Calculated properties

the gas-phase reaction Ti(MeCp)(NMe2)3 → Ti(MeCp)(NMe2)2 + NMe2 was studied in PBE0-D3(BJ), where its Ti-N distance to the leaving ligand in the reactant equals 1.922 Å, its total Wiberg-Mayer bond order to the leaving ligand equals 0.95, its relaxed force constant of the bond that breaks equals 268 N/m, its Bader charge on the leaving ligand in the reactant equals -0.52 e and its electronic dissociation energy to unrelaxed fragments equals 320 kJ/mol.

the gas-phase reaction Ti(NMe2)3(NiPr2) → Ti(NMe2)3 + NiPr2 was studied in PBE0-D3(BJ), where its Ti-N distance to the leaving ligand in the reactant equals 1.904 Å, its total Wiberg-Mayer bond order to the leaving ligand equals 0.97, its relaxed force constant of the bond that breaks equals 290 N/m, its Bader charge on the leaving ligand in the reactant equals -0.51 e and its electronic dissociation energy to unrelaxed fragments equals 373 kJ/mol.

the gas-phase reaction TiCl4(NMe3) → TiCl4 + NMe3 was studied in PBE0-D3(BJ), where its Ti-N distance to the leaving ligand in the reactant equals 2.405 Å, its total Wiberg-Mayer bond order to the leaving ligand equals 0.28, its relaxed force constant of the bond that breaks equals 52 N/m, its Bader charge on the leaving ligand in the reactant equals 0.10 e and its electronic dissociation energy to unrelaxed fragments equals 132 kJ/mol.

the gas-phase reaction TiI(NMe2)3 → TiI(NMe2)2 + NMe2 was studied in PBE0-D3(BJ), where its Ti-N distance to the leaving ligand in the reactant equals 1.868 Å, its total Wiberg-Mayer bond order to the leaving ligand equals 1.08, its relaxed force constant of the bond that breaks equals 339 N/m, its Bader charge on the leaving ligand in the reactant equals -0.45 e and its electronic dissociation energy to unrelaxed fragments equals 358 kJ/mol.

the gas-phase reaction Ti(C5Me5)(NH2)3 → Ti(C5Me5)(NH2)2 + NH2 was studied in PBE0-D3(BJ), where its Ti-N distance to the leaving ligand in the reactant equals 1.910 Å, its total Wiberg-Mayer bond order to the leaving ligand equals 1.03, its relaxed force constant of the bond that breaks equals 294 N/m, its Bader charge on the leaving ligand in the reactant equals -0.55 e and its electronic dissociation energy to unrelaxed fragments equals 374 kJ/mol.

the gas-phase reaction Ti(NMe2)3(NEt2) → Ti(NMe2)2(NEt2) + NMe2 was studied in PBE0-D3(BJ), where its Ti-N distance to the leaving ligand in the reactant equals 1.907 Å, its total Wiberg-Mayer bond order to the leaving ligand equals 0.94, its relaxed force constant of the bond that breaks equals 294 N/m, its Bader charge on the leaving ligand in the reactant equals -0.54 e and its electronic dissociation energy to unrelaxed fragments equals 358 kJ/mol.

the gas-phase reaction Ti(NHMe)(NMe2)3 → Ti(NMe2)3 + NHMe was studied in PBE0-D3(BJ), where its Ti-N distance to the leaving ligand in the reactant equals 1.913 Å, its total Wiberg-Mayer bond order to the leaving ligand equals 0.94, its relaxed force constant of the bond that breaks equals 289 N/m, its Bader charge on the leaving ligand in the reactant equals -0.56 e and its electronic dissociation energy to unrelaxed fragments equals 380 kJ/mol.

Within PBE0-D3(BJ), the gas-phase reaction TiBr(NMe2)3 → TiBr(NMe2)2 + NMe2 is found to have a Ti-N distance to the leaving ligand in the reactant of 1.870 Å, a total Wiberg-Mayer bond order to the leaving ligand of 1.06, a relaxed force constant of the bond that breaks of 337 N/m, a Bader charge on the leaving ligand in the reactant of -0.46 e and an electronic dissociation energy to unrelaxed fragments of 357 kJ/mol.